Calculated properties

## a-In2Ti2O7/Si gate stack
r2SCAN results
remark: a learned potential made the glass; this method failed its lab check
dielectric film density: 5.030 g/cm3
insulator's high-frequency relative permittivity ε∞: 4.481